The reaction O-Ta(NMe2)4* + H2O2 → O-Ta(NMe2)3(OOH)* + HNMe2 (co-reactant's ligand exchange; following O-H* + Ta(NMe2)5 → O-Ta(NMe2)4* + HNMe2; the grafted Ta is bonded to one O of the surface) on (101)-oriented alpha-cristobalite SiO2 with a silanol number of 4.9 OH/nm2 (all single silanols) (calculated in a cell of 1.63 square nanometers) was studied in r²SCAN+rVV10 (remark: not checked against measurements), where its adsorption energy before reaction (negative if bound) equals -0.80 eV, its reaction energy (from the separated reactants to the separated products) equals -0.53 eV, its reaction energy (from the separated reactants to the separated products, at the best site found) equals -0.93 eV, its reaction energy (from the separated reactants to the adsorbed products, before desorption) equals -1.82 eV and its desorption energy of the gaseous product equals 1.29 eV.
Within r²SCAN molecular dynamics, the recoil ejection of C from the surface of H-saturated 4H-SiC(0001) in which each topmost Si carries one H (T = 0 K, cell area A = 0.98 nm², E_recoil = 19.71 eV, outward and ⊥ surface, C bound to 4 substrate Si atoms, height −2.10 Å relative to the topmost atom, single trajectory) is found to have a greatest force pulling the C back of 8.22 eV/Å, a rise of the C at the greatest force of 1.78 Å, an angle of its flight from the normal (as the C comes clear) of 5 degrees, a kinetic energy of its lateral motion (as the C comes clear) of 0.01 eV, a kinetic energy of the slab (as the C comes clear) of 2.46 eV and a largest displacement in the slab (as the C comes clear) of 1.34 Å.
Interstitial Li in Ti3SiC2 (P63/mmc) was studied in optB86b-vdW on r²SCAN geometries (remark: not checked against measurements), where its solution energy (against bulk Li) equals 1.34 eV.
Within r²SCAN+rVV10, the short-circuited CoSi2/o-Hf0.5Zr0.5O2/CoSi2 heterostructure (polar Pca2_1 phase, Si-terminated electrodes, all layers (001)-oriented) (8 cation planes thick, ordered alloy, fluorite-type CoSi2 strained to fit the film, abrupt single-domain model, polarization counted from cubic fluorite, with 1/2 N added for each outermost cation at its top interface, polarized away from the top interface, at the interface that the polarization points away from) (remark: not checked against measurements; the electrode is strained by up to 5.1%) is found to have an areal density of contacts from the film's Hf to the electrode's Si of 3.8 per nm², a shortest length of contacts from the film's Hf to the electrode's Si of 3.14 Å, a mean length of contacts from the film's Hf to the electrode's Si of 3.14 Å, an areal density of contacts from the film's Zr to the electrode's Si of 3.8 per nm², a shortest length of contacts from the film's Zr to the electrode's Si of 3.27 Å and a mean length of contacts from the film's Zr to the electrode's Si of 3.27 Å.
Within HSE06 on r²SCAN geometries, an O atom (bonded to 3 In and 1 Ga; to 3 In without the defect; 2.24 Å from the defect) at an O vacancy with one H 2.1 Å away (charge -1; as H on metal; the missing O was bonded to 2 In and 1 Ga; the metals nearest to the vacant site are Ga at 1.6 Å, In at 2.0 Å, In at 2.2 Å, In at 3.7 Å and Ga at 3.7 Å) in a-In-Ga-O (cation ratio In:Ga = 1:1) (remark: such values missed their lab check; a learned potential made the glass; it may ionize in a larger cell; metals trap two of the electrons, and in HSE06 such forms are almost never as stable as charge +1) is found to have a quadrupole coupling C_Q of ¹⁷O of 2.80 MHz.
Within r²SCAN+rVV10, a short-circuited Mo(110)/ZrO2(001)/Mo(110) capacitor with a polar Pca2_1 film (8 cation planes thick, bcc Mo strained to fit the film, abrupt single-domain model, polarization counted from cubic fluorite, with 1 O added for each outermost cation at its top interface, polarized away from the top interface, at the interface that the polarization points toward) (remark: not checked against measurements; the film reconstructed here) is found to have a distance from the film's outermost cations to the electrode's first plane of 2.56 Å, a buckling of the electrode's first plane of 0.39 Å, a Bader charge of the nearer half of the electrode of 0.54 e/nm², a mean Bader charge of the film's outermost O of -1.26 e and a greatest height of the film's O beyond its outermost cations of 1.27 Å.
Within rev-vdW-DF2, SiH3SiHSiH3 adsorbed on (100)-oriented, Co/Si-terminated CoSi after prior adsorption of 8.5 Cl atoms per nm² (1.17 nm² of surface per periodic cell) (remark: the surface itself rearranges; the layer rearranges into a higher form than its reference, and a lower one may exist) is found to have a net Bader charge on the adsorbate of 0.31 e, a work function change on adsorption of -0.28 eV and a highest harmonic wavenumber of the adsorbate of 2191 cm-1.
The reaction Cu(acac)2 → Cu(acac)* + acac* (dissociative adsorption) on Cu(111) clean surface (cell cross-section 0.88 nm² parallel to the surface) was studied in r²SCAN+rVV10 (remark: a bond of the adsorbed molecule has already changed), where its zero-point correction to the adsorption energy before reaction equals -0.05 eV.
Within r²SCAN+rVV10//rev-vdW-DF2, transfer of the cyclic CCHCHCHCH ligand from adsorbed Rh(cyclo[CCHCHCHCH])(CH2CHCHCH2) to the Rh(100) surface, giving Rh(CH2CHCHCH2)* and cyclo[CCHCHCHCH]* (remark: this method puts whole depositions too far uphill; an adsorbate's ring lies on the surface, and has nearly left its metal) is found to have a reaction energy (each species adsorbed separately) of 0.73 eV.
Within HSE06 on r²SCAN geometries, amorphous TeO2 with one added Mo atom (mean of per-cell minimum-energy sites) (remark: not checked against measurements; a learned potential made the glass; a charge between them is left out, as it didn't stay on the guest) is found to have a transition level above valence band (+3/0) of 1.97 eV.
A Pt interstitial defect in 2H-MoSe2 (using elemental reference phases for the atomic chemical potentials) was studied in r²SCAN+rVV10 with HSE06 band edges (remark: a lower state may be missing; not checked against measurements), where its formation energy with Fermi level in mid gap equals 1.96 eV and its most stable charge with Fermi level in mid gap equals 0.00 e.
One impact of a neutral 25 eV Ar atom on reconstructed β-Si3N4(0001) without any termination (normal incidence, aimed 0.1 Å from the highest atom (N), path passing 0.10 Å from N at the top and 1.47 Å from Si 0.6 Å below the top, slab at 0 K) was studied in r²SCAN molecular dynamics (remark: one trajectory, not a mean), where its greatest depth of the Ar (below the host's highest atom, negative above it) equals -0.07 Å, its closest approach of the projectile to any N atom equals 1.63 Å, its closest approach of the projectile to any Si atom equals 2.15 Å, its greatest recoil energy of any of the slab's Si atoms equals 1.03 eV and its greatest recoil energy of any of the slab's N atoms equals 11.52 eV.
Within LAK on r²SCAN geometries, MgZnO2 in space group Pmc2₁ with 3.12% Nb substitution on the Zn sublattice, 6.6×10²⁰ cm⁻³ (ordered alloy, periodically repeated neutral dopants, lattice constants fixed at the undoped r2SCAN values, no SOC) (remark: not checked against measurements) is found to have a shift of the valence band edge on doping (aligned at the host's cores) of -0.013 eV, a spectral weight kept by the valence band edge of 92 %, a share of the valence band edge on Nb of 0.0 %, a spin splitting of the valence band edge (minority minus majority) of 0.001 eV, a shift of the conduction band edge on doping (aligned at the host's cores) of -0.009 eV and a spectral weight kept by the conduction band edge of 83 %.
a free-standing wurtzite (P6_3mc) AlN(10-10) slab with 6 cation layers (3×2 cell, bare, 1 In_Al per 92 Å² cell, dopants in the middle layers) was studied in r²SCAN+rVV10 (remark: not checked against measurements), where its solution energy (taking up wurtzite InN and giving off wurtzite AlN) equals 0.617 eV per In and its magnitude of the change on doping in the vacuum-level step equals 0.04 eV.
Within RPBE//rev-vdW-DF2, adsorbed MoBr4 + adsorbed Si → adsorbed MoBr3 + adsorbed SiBr on Si-terminated Mo5Si3(110) (remark: this method puts whole depositions too far uphill) is found to have a reaction energy (each species adsorbed separately) of -1.86 eV.
Within RPBE//r²SCAN+rVV10, the etch reaction Fe(s) + 2 HCl(g) + 2 PMe3(g) → FeCl2(PMe3)2(g) + H2(g) of bulk iron (Im-3m) (remark: only r2SCAN+rVV10 has a lab check's verdict) is found to have an overall reaction energy per atom removed of -1.40 eV.
Within PBEsol ΔSCF on r²SCAN geometries, Al on Hf's site next to interstitial Li in monoclinic HfO2 (P21/c) (charge 0, atom: Al with 5 O at 1.82 to 2.01 Å and 1 Li at 2.37 Å, part of the defect) (remark: such values missed their lab check, which had only other elements) is found to have a core-level Al 2p binding-energy shift (relative to Al on Hf's site at charge -1) of 0.07 eV.
Within r2SCAN, a S interstitial defect in Al (Fm-3m, no. 225) (most stable position, S coordination: 4 Al) is found to have a shortest S-Al distance of 2.20 Å and a distance of S from the nearest ideal Al site of 1.72 Å.
Within r²SCAN molecular dynamics, a primary Al recoil in AlSb (F-43m, no. 216) (E_recoil = 7.57 eV, single run, T = 0 K, N = 144 atoms, CN = 4 (Sb), PKA direction [0.34 0.92 -1], 49° off the PKA→Sb bond vector, impact parameter b = 1.1 Å to Al 4.2 Å ahead) is found to have a potential energy over the perfect crystal's (at 404.6 fs) of 6.08 eV and a potential energy over the perfect crystal's (at 609.13 fs) of 5.69 eV.
Within DD-PBE0, interstitial H in amorphous Sn-Zn oxide (Sn:Zn = 1:2) (mean over sites) (remark: a learned potential made the glass; not checked against measurements; leaves out levels buried in the valence band, so may be too shallow; some of its traps are shallow in r2SCAN, and may ionise in a larger cell) is found to have a filled Kohn-Sham defect level relative to the conduction band minimum (charge -1, as a hydroxyl beside two trapped electrons) of -1.76 eV.
An ordered monolayer of the amine C10H6F17N (R-NH2 → RNH2*, R = 1H,1H,2H,2H-perfluorodecyl) on adsorbate-free rutile-type SnO2(110) (surface density 3.11 molecules per nm², 2 in each cell) was studied in optB88-vdW on rev-vdW-DF2 geometries (remark: not checked against measurements; sensitive to the slab's thickness), where its reaction energy per molecule (from the uncoated surface and the gas, negative if favourable) equals -2.95 eV.
Within r2SCAN, a complex of O at the As position and Sn at the Ga position in ZB GaAs (charge 0, atom: O with 3 Ga at 2.00 Å, part of the defect) is found to have a Bader charge of O (ground state) of -1.18 e.
Within r2SCAN, Si diffusion along the Σ13 (31-40)[0001] symmetric tilt grain boundary in hcp Ru (remark: this method missed its lab check) is found to have a segregation energy from its most stable site in bulk Ru (negative if bound) of -1.45 eV.
The ligand transfer F* + SiHCl(CH3)2 → H* + SiFCl(CH3)2, which hands H to a top In atom (originally bonded to 3 O and 3 F) on fluorinated bixbyite In2O3(111) with 3.4 F/nm² (simulation cell with a 1.78 nm² cross-section parallel to the surface) was studied in r²SCAN+rVV10 (remark: this method missed its lab check on barriers; the reagent may bind far more strongly at the surface's O), where its activation barrier (from the adsorbed state) equals 0.93 eV and its overall barrier (largest rise from any state to a later one, desorption included) equals 0.93 eV.
The reaction AsH3(g) → AsH2* + H* (dissociative adsorption) at two atoms of one trimer (bare As and bare As) on bare InAs(111)B-(2×2) (cell cross-section 1.92 nm² parallel to the surface) was studied in r²SCAN+rVV10, where its As-As distance at the transition state (a bond that the reaction forms) equals 2.93 Å, its H-As distance at the transition state (a bond that the reaction forms) equals 1.53 Å, its As-H distance at the transition state (a bond that the reaction breaks) equals 2.50 Å and its lower bound on the transition state's imaginary frequency equals 399 cm-1.
Within PBEsol on rescaled r²SCAN geometries, a F interstitial defect in MoN (Pnma, no. 62) (HF/H2 atmosphere at 1 bar per gas, in the absence of compound formation) (remark: not checked against measurements; the defect's cell may have distorted, which slightly raises its energy) is found to have a log10 of the solubility in F atoms per host atom (100 °C) of -73.7, a log10 of the solubility in F atoms per host atom (400 °C) of -43.3 and a log10 of the solubility in F atoms per host atom (800 °C) of -29.1.
Diffusion of interstitial Pt in HfC (Fm-3m, no. 225) was studied in r2SCAN (remark: not checked against measurements), where its migration barrier (in all three dimensions) equals 2.54 eV, its solution energy at the highest saddle (against bulk Pt) equals 9.58 eV, its energy of the true interstitial above the lowest form, where it takes a host atom's site equals 2.04 eV and its migration barrier as a true interstitial, never resting on a host atom's site equals 0.50 eV.
gaseous Sb(SiMe3) (name: (trimethylsilyl)antimony) was studied in G0W0@ωB97X-D3(BJ)//ωB97X-D3(BJ) (remark: not checked against measurements), where its binding energy of occupied level 1 (counted from the highest, with levels of like energy grouped) equals 8.2 eV, its binding energy of occupied level 2 (counted from the highest, with levels of like energy grouped) equals 8.5 eV, its binding energy of occupied level 3 (counted from the highest, with levels of like energy grouped) equals 9.1 eV, its binding energy of occupied level 4 (counted from the highest, with levels of like energy grouped) equals 11.1 eV, its binding energy of occupied level 5 (counted from the highest, with levels of like energy grouped) equals 13.8 eV and its binding energy of occupied level 6 (counted from the highest, with levels of like energy grouped) equals 13.9 eV.
Within r2SCAN, an O atom (bonded to 3 In and 1 Zn; 3.77 Å from the defect) at an O vacancy holding one H (charge -1; as H on metal; the missing O was bonded to 2 In and 2 Zn; nearest metals Zn at 1.8 Å, Zn at 1.9 Å, In at 2.4 Å, In at 3.1 Å and Zn at 3.5 Å) in a-InGaZnO (In:Ga:Zn = 2:1:3) (remark: not checked against measurements; a learned potential made the glass; the structure isn't a minimum in HSE06; it may ionize in a larger cell; metals trap two of the electrons, and in HSE06 such forms are almost never as stable as charge +1; without the cell's charged background, about 0.2 eV higher per unit of positive charge; with the core hole its sign may differ) is found to have an initial-state O 1s binding-energy shift (relative to its element's mean in the defect-free film) of 0.08 eV and an initial-state O 1s binding-energy shift (relative to the same atom without the defect) of 0.13 eV.
A complex of N at the O position and Y at the Zr position in ordered Hf0.5Zr0.5O2 (Pc, no. 7) (polar orthorhombic, layer-by-layer Hf/Zr ordering on (001), defect charge 0, O site (nearest neighbors: 2 Hf at 2.04–2.13 Å, 1 Zr at 2.17 Å)) was studied in r2SCAN (remark: such values missed their lab check, which had only other elements), where its initial-state Zr 3d binding-energy shift from the perfect crystal (one atom 3.1 Å from the defect's centre) equals -0.20 eV.
Within r²SCAN on HSE06 geometries, a complex of Li at the Ga position and N at the O position in monoclinic Ga2O3 (charge +2, spin 1/2, on the Ga site with 4 O at a mean 1.84 Å and the O site with 3 Ga at a mean 1.87 Å, about C1 symmetry, nucleus: Ga with 4 O at 1.83 to 1.88 Å, 5.49 Å from the atom with the most spin) is found to have a quadrupole coupling eQVzz/h of ⁶⁹Ga of 14.3 MHz and a net spin on the atom (in its Voronoi cell) of 0.001 electrons.
The O vacancy in MgO (Fm-3m, no. 225) (total magnetic moment 1 μB for q = +1 and 0 μB for q = 0) was studied in DD-r²SCAN, where its mass-weighted displacement ΔQ between the charge states (+1/0) equals 1.32 amu^½ Å and its largest displacement of an atom between the charge states (+1/0) equals 0.09 Å.